formula; space group; functional; near-Fermi-level density of states (DOS, window half-width ≈ 0.2 eV) [states/eV per atom]
Ba2InVO6; #123; AM05; 0.082